First-principles data

β-Si3N4(0001) with 6.0 NH2 and 6.0 NH per nm², surface N atom (bonded to 2 H and Si, and to Hf of the adsorbate; donating an H bond to N; level with the adsorbate-free surface's top heavy atom; one of 2 alike) beside the adsorbed product of the step Hf-N-H* + TiCl4 → Hf-N-TiCl3* + HCl (earlier: HfCl4 binds at N-H and loses Cl as HCl, then NH3 replaces the grafted group's Cl with NH2, releasing HCl (three times)), coverage 0.67 per nm² | HSE06 ΔSCF on r²SCAN+rVV10 geometries (remark: its lab check passed, but had no case like this; the product may have lower forms) | binding energy Eb of the nitrogen 1s level with respect to the vacuum level of the surface without adsorbates (calibrated to one measured line) 402.26 eV | ΔEB(N 1s) relative to the substrate line 1.82 eV
capacitor stack at 0 V (film: wurtzite GaN (0001), both electrodes: Mo-terminated MoN (0001)), 8 cation planes thick, NiAs-type MoN strained to fit the film, single domain | PBEsol in Quantum ESPRESSO on r²SCAN+rVV10 geometries (remark: not checked against measurements; an interface reacted; a band edge is near the Fermi level in r2SCAN+rVV10, so carriers may spill into the film) | out-of-plane electric field E_film (negative if opposed to the polarization P) 3.0 MV/cm
amorphous Ga-Zn oxide (Ga:Zn = 1:5), Zn atom (with a share of the trapped electrons; neighbours O at 2.01, 2.08 and 2.25 Å; nearest metal Zn at 2.52 Å; 2.78 Å from the defect) at interstitial H (charge -1; as a hydroxyl; nearest metals Zn at 2.5 Å, Zn at 2.5 Å, Zn at 2.8 Å, Zn at 2.9 Å and Ga at 3.0 Å) | DFT-r2SCAN (remark: not checked against measurements; a learned potential made the glass; metals trap two of the electrons, and in HSE06 such forms are almost never as stable as charge +1; includes a lasting rearrangement of the glass; without the cell's charged background, about 0.2 eV higher per unit of positive charge; with the core hole its sign may differ) | Zn 1s binding energy shift in the initial-state approximation, relative to the Zn mean in the pristine film 1.15 eV | ΔEB(Zn 1s, initial state) with respect to the same site in the defect-free cell 1.32 eV
clean (101̄0) surface of GaN, F atom (bonded to Mo, and to Ga of the surface; F-Mo 2.11 Å, F-surface Ga 2.04 Å; one of 2 alike) of intact adsorbed MoF6, adsorbed at an areal density of 1.01/nm² | r²SCAN+rVV10 | height relative to the topmost heavy atom of the surface before adsorption 1.6 angstrom
substitutional Ta at the Σ5(210)[001] symmetric tilt grain boundary in fcc Cu, 30-site bicrystal, 3.6 Å wide at its narrowest, GBs every 12 Å, one Ta atom per 0.14 nm² of GB, strained along the GB normal at 0 K with lateral lattice constants fixed, ε = 0 at the pristine bicrystal length, positive = tensile | DFT-r2SCAN (remark: not fully relaxed) | normal stress at 29.25% strain 15.1 GPa | normal stress at 30% strain 14.8 GPa
otherwise clean InP(111)A-2×2, reaction AsH3(g) + CH3* → AsH2* + CH4(g) (exchange with a surface group; the molecule's H atom bonds to the surface group's C atom, and the rest of the molecule stays on the surface) at a surface In atom, a neighbouring P bears H, 1.80 nm² cell | HSE06-D3(BJ)//r²SCAN+rVV10 (remark: not checked against measurements) | pre-reaction adsorption energy, negative when bound -0.59 eV | reaction energy from separated reactants to separated products -1.25 eV | energy of the adsorbed products relative to the separated reactants, before desorption -1.45 eV | desorption energy of the volatile product 0.20 eV
gas-phase dissociation Co(CO)(NO)(py) → Co(CO)(py) + NO, py: pyridine | B2GP-PLYP-D3(BJ)//ωB97X-D3(BJ) (remark: not checked against measurements; spin-contaminated; an electronic state is unsure) | 0 K bond dissociation energy 1.47 eV
step Cu(acac)2* → Cu(CH₃C(O)CHC(CH₂)O)(acac)* + H* on an Al-terminated θ-CuAl₂(001) slab carrying 1.6 preadsorbed CH₃CH(CH₂)CH₃ per nm², 1.83 nm² cell, acac: acetylacetonate | harmonic transition-state theory on RPBE//rev-vdW-DF2 (remark: the surface itself rearranges; counts from the reactant's rearranged layer; may be too fast, as any rise to the separated fragments isn't counted) | log10 of the reactive sticking probability at 300 °C, assuming no blocking by the layer -0.1